DFT results

According to rev-vdW-DF2, the reaction CH2CHCH2* + O* → CH2CHCH* + OH* on Rh(100) (remark: not checked against measurements) has a ΔE_rxn (species adsorbed separately) of -0.16 eV.
At the optB88-vdW//rev-vdW-DF2 level, the reaction CH3C(C)NCCHN* → CH3C(C)NC* + HCN* on Al/Co-terminated CoAl(110) precovered with 2.2 I per nm² (0.91 nm² cell) (remark: not checked against measurements) shows a ΔE_rxn (species adsorbed separately) of -0.44 eV.
At the r2SCAN+rVV10//rev-vdW-DF2 level, the elementary step CH3CH2CH3* → CH3CH2CH2* + H* on D0₂₃-type ZrAl3(110) with Al termination (remark: not checked against measurements) shows a ΔE_rxn (species adsorbed separately) of 0.19 eV.
At the RPBE//r2SCAN+rVV10 level, the etch step (*N)2(*NH)Si(NH2) + HF(g) + H2O(g) → (*N)2SiF(NH2)···*NH2 + H2O(g) (HF adding across the Si-N back bond (to *NH), with H2O as the proton's relay) on Si3N4 (amorphous, surface NH2: 4.3 nm⁻², surface NH: 4.3 nm⁻²) (Si centre, initial d(Si–N) = 1.71, 1.71, 1.81, 1.85 Å, 1.16 nm² cell) (remark: not checked against measurements; its edge-sharing tetrahedra may be unusually reactive; one patch of a glass that a learned potential made; one site of one small amorphous model; other bonds change too; the surface is metastable, as it has a lower form) shows a ΔE_rxn with reactants and products at infinite separation of -2.54 eV.
At the r2SCAN+rVV10 level, the reaction GeH3* → GeH2* + H* (decomposition of an adsorbed fragment; the group's H moves to a surface Si atom that is two bonds from its site) at the two atoms of one dimer (Si-GeH3 and Si-H) on otherwise clean silicon (001)-2×1 surface with one germanium atom just beneath the site (in-plane supercell area 2.36 nm²) (remark: not checked against measurements) shows a reaction energy of 0.47 eV and an energy of reaction to the product, lowest-energy site found of -1.09 eV.
At the RPBE//rev-vdW-DF2 level, Ta(NH)I4* → Ta(NH)I3* + I* on the N-terminated ε-TaN(10-11) surface (remark: this method puts whole depositions too far uphill; a pose with a barely broken bond is lower) shows a ΔE_rxn (species adsorbed separately) of -0.65 eV.
According to rev-vdW-DF2 on r2SCAN+rVV10 geometries, the reaction Hf-O + CH3OH → Hf-OCH3 + H-O of one molecule with one Hf-O bond in amorphous HfSiO4 (at one 1.98 Å bond picked for a low transition state, with the attacked Hf bonded to 6 O, and the leaving O to 1 Si and 1 Hf at an angle of 142° to the bond) (remark: the same calculation in r2SCAN+rVV10 missed its lab check on reaction energies; a learned potential made the glass; other bonds change too; the search is unsure in glasses with a metal; the attacked bond doesn't fully break) has an overall reaction energy from the free gas molecule and guest-free glass to the product (negative if downhill) of -1.01 eV.
At the RPBE//rev-vdW-DF2 level, CHCCHC* → CCHC* + CH* on Ir(111) precovered with 5.8 O atoms/nm² (slab cell with a surface area of 1.03 nm²) (remark: not checked against measurements) shows a ΔE_rxn (species adsorbed separately) of 0.12 eV.
At the rev-vdW-DF2//r2SCAN+rVV10 level, the etch step (*Ge)2GeF2 + Br2(g) → (*Ge)GeBrF2 + *GeBr (Br2 breaking the Ge-Ge back bond; once the site has reacted with 1 F2) on Ge(111), with one F on each top Ge atom (1.25 nm² cell) (remark: not checked against measurements; a ligand bridges two atoms, which the equation doesn't show; an adsorbed atom starts beneath the surface; other bonds change too) shows an energy of reaction, separated reactants to product of -1.21 eV.
According to optB88-vdW//rev-vdW-DF2, decomposition of SiHCl3* to SiHCl2* + Cl* on Co/Si-terminated CoSi(100) preloaded with 8.5 Cl/nm² (slab cell with a surface area of 1.17 nm²) (remark: not checked against measurements; the surface itself rearranges; the layer rearranges into a higher form than its reference, and a lower one may exist) has a ΔE_rxn (species adsorbed separately) of 2.22 eV.
According to r2SCAN+rVV10//rev-vdW-DF2, the surface reaction SiHF_ads → SiH_ads + F_ads on single-crystal Pt(111) (remark: not checked against measurements) has a ΔE_rxn (species adsorbed separately) of 1.51 eV.
According to HSE06-D3(BJ)//r2SCAN+rVV10, the reaction O-H* + O-AlMe2* → (O)2AlMe* + CH4 (later ligand exchange; following O-H* + AlMe3 → O-AlMe2* + CH4; the grafted Al is bonded to two O and one OH of the surface) on monoclinic HfO2(001) hydroxylated to 7.6 bridging OH/nm² (A_cell = 1.06 nm²) (remark: not checked against measurements; other bonds change too) has a reaction energy ΔE with the products at infinite separation of -0.85 eV, a reaction energy with the products still adsorbed of -1.13 eV and a desorption energy of the gas-phase product of 0.28 eV.
According to r2SCAN+rVV10//rev-vdW-DF2, SiI3OC(CH3)(CHC(CH3)(O))* → SiI2OC(CH3)(CHC(CH3)(O))* + I* on Ni/Si-terminated NiSi(010) (axes b < a < c) (remark: not checked against measurements; a lower, chelated state may have been missed) has a ΔE_rxn (species adsorbed separately) of -1.53 eV.
At the r2SCAN on r2SCAN+rVV10 geometries level, the reaction Si-O + NH3 → Si-NH2 + H-O of one molecule with one Si-O bond in amorphous Hf2Si2O5N2 (at one 1.65 Å bond picked as typical, with the attacked Si bonded to 2 O and 2 N, and the leaving O to 1 Si and 2 Hf at angles of 85° and 133° to the bond) (remark: the same calculation in r2SCAN+rVV10 missed its lab check on reaction energies; a learned potential made the glass; other bonds change too; the search is unsure in glasses with a metal; includes a lasting rearrangement of the glass) shows an overall reaction energy from the free gas molecule and guest-free glass to the product (negative if downhill) of 1.60 eV.
At the rev-vdW-DF2 level, the reaction Ti(CH3)* → Ti* + CH3* on Si/Ti-terminated C54-TiSi2(131) (axes a < b < c) (remark: this method puts whole depositions too far uphill) shows a ΔE_rxn (species adsorbed separately) of 0.42 eV.
According to PBE0-D3(BJ) on r2SCAN+rVV10 geometries, the reaction Si-N + H2S → Si-SH + H-N of one molecule with one Si-N bond in Si2N2O glass (one typical 1.73 Å Si–N bond, bonded neighbours: 1 O and 3 N for the target Si, 3 Si for the outgoing N, whose back-bonds lie at 108° and 111° to the bond) (remark: the same calculation in r2SCAN+rVV10 missed its lab check on reaction energies; a learned potential made the glass; the attacked bond doesn't fully break) has an overall reaction energy from the free gas molecule and guest-free glass to the product (negative if downhill) of 3.13 eV.
According to optB88-vdW//rev-vdW-DF2, CH3C* → CH3* + C* on θ-CuAl2(101) (Al/Cu termination) (remark: not checked against measurements; the surface itself rearranges) has a ΔE_rxn (species adsorbed separately) of -0.04 eV.
At the r2SCAN+rVV10 level, the etch step *Ti + *NH2 + HBr(g) → *Ti-Br + NH3(g) (HBr turning NH2 into NH3; once the site has reacted with 2 HBr) on clean (100) surface of TiN (1.16 nm² slab cell) (remark: not checked against measurements; other bonds change too) shows a minimum ΔE_rxn over the sites sampled (separated reactants → separated products) of -1.39 eV.
At the rev-vdW-DF2//r2SCAN+rVV10 level, the etch step (*O)SiF3 + HF(g) + NH3(g) → *OH + NH3(g) + SiF4(g) (HF breaking the last Si-O back bond, with NH3 as the proton's relay; once the site has reacted with 1 HF) on SiO2(0001) (α-quartz) with a surface hydroxyl density of 9.7 nm⁻² in the form of geminal silanols (1.44 nm² slab cell) (remark: not checked against measurements) shows a ΔE (separated reactants → separated products) of -0.38 eV, an energy of the adsorbed products relative to the separated reactants, before desorption of -1.35 eV and an E_des,total (both gaseous products) of 0.97 eV.
According to r2SCAN on r2SCAN+rVV10 geometries, the reaction S-S + HBr → S-Br + H-S of one molecule with one S-S bond in GeS2 glass (mean value for 3 representative bonds) (remark: the same calculation in r2SCAN+rVV10 missed its lab check on reaction energies; a learned potential made the glass; many such bonds gave no path) has an overall reaction energy from the free gas molecule and guest-free glass to the product (negative if downhill) of 0.66 eV.
At the optB88-vdW//rev-vdW-DF2 level, the reaction Mo(CH2CHCH2)Cp(CO)2* + O* → Mo(CH2CCH2)Cp(CO)2* + OH* on Mo(111) (remark: this method puts whole depositions too far uphill) shows a ΔE_rxn (species adsorbed separately) of 0.08 eV.
At the r2SCAN+rVV10//rev-vdW-DF2 level, the reaction SiI3* → SiI2* + I* on Co/Si-terminated CoSi2(110) (remark: not checked against measurements; an adsorbate has partly split) shows a ΔE_rxn (species adsorbed separately) of -0.40 eV.
At the rev-vdW-DF2 level, COOH(ads) → CO2(ads) + H(ads) on RuAl(110) with mixed Al/Ru termination (remark: not checked against measurements) shows a ΔE_rxn (species adsorbed separately) of -0.28 eV.
According to RPBE//rev-vdW-DF2, scission of surface-bound SiI2(CH3)2 into surface-bound SiI2CH3 and CH3 on Cu(111) (remark: not checked against measurements) has a ΔE_rxn (species adsorbed separately) of 1.54 eV.
At the RPBE//r2SCAN+rVV10 level, the reaction GeH3SiH3(g) → GeH2SiH3* + H* (dissociative adsorption) at facing atoms of two dimer rows (bare Si and bare Si) on (2×1) Si(001) at zero adsorbate coverage (A_cell = 2.36 nm²) (remark: not checked against measurements; a state with two lone dangling bonds may have a lower, spin-polarized form) shows a final-state energy referenced to the separated reactants of -1.38 eV.
At the r2SCAN+rVV10//rev-vdW-DF2 level, the reaction HCHO* → CH2* + O* on Ru(0001) precovered with 11.8 F per nm² (1.02 nm² cell) (remark: not checked against measurements) shows a ΔE_rxn (species adsorbed separately) of 0.55 eV.
At the rev-vdW-DF2 level, the reaction SiF2CH3* → SiFCH3* + F* on Si-terminated Mo5Si3(110) (remark: not checked against measurements) shows a ΔE_rxn (species adsorbed separately) of 0.13 eV.
According to r2SCAN+rVV10, the ligand transfer F* + SnCl4 → Cl* + SnFCl3, which hands Cl to a top Mg atom (originally bonded to 5 F) on MgF2(110) (1.58 nm² cell) (remark: not checked against measurements; the product has a lower form) has a ΔE (separated reactants → separated products) of 1.50 eV and a product desorption energy of 2.52 eV.
At the rev-vdW-DF2 on r2SCAN+rVV10 geometries level, the reaction P=O + HCl → P(Cl)-OH of one molecule with one P=O bond in borophosphosilicate glass with a 3:2:14 molar ratio of boron to phosphorus to silicon (model composition Si28B6P4O75) (one typical site, bond length 1.45 Å, first shell of attacked P: O at 1.45, 1.57, 1.57, 1.58 Å, first shell of double-bonded O: 1 P) (remark: the same calculation in r2SCAN+rVV10 missed its lab check on reaction energies; the glass is a bond-switching model) shows an overall reaction energy from the free gas molecule and guest-free glass to the product (negative if downhill) of 0.78 eV.
At the r2SCAN+rVV10//rev-vdW-DF2 level, the reaction Me-amd* → CH3NC(CH3)NCH2* + H* on Al/Cu-terminated η2-CuAl(001) (axes b < c < a) (Me-amd: N,N'-dimethylacetamidinate) (remark: not checked against measurements) shows a ΔE_rxn (species adsorbed separately) of 0.35 eV.
According to RPBE//rev-vdW-DF2, Si3H8* → SiH3SiHSiH3* + H* on Ru/Si-terminated CsCl-type RuSi(110) with 7.2 Cl/nm² preadsorbed (slab cell with a surface area of 0.97 nm²) (remark: not checked against measurements; the surface itself rearranges; the layer rearranges into a higher form than its reference, and a lower one may exist; it may split as it lands; an adsorbate has partly split; an adsorbed state may be short-lived) has a ΔE_rxn (species adsorbed separately) of 0.30 eV.
At the r2SCAN on r2SCAN+rVV10 geometries level, the reaction Ga-O + HF → Ga-F + H-O of one molecule with one Ga-O bond in Ga2O3 glass (bond selected as typical, Ga–O distance 1.9 Å, first shell of 4 O for the attacked Ga and 3 Ga for the leaving O, Ga–O–Ga angles involving the bond 101°, 137°) (remark: the same calculation in r2SCAN+rVV10 missed its lab check on reaction energies; a learned potential made the glass; other bonds change too; the search is unsure in glasses with a metal; the molecule falls apart with no barrier; includes a lasting rearrangement of the glass) shows an overall reaction energy from the free gas molecule and guest-free glass to the product (negative if downhill) of -0.10 eV.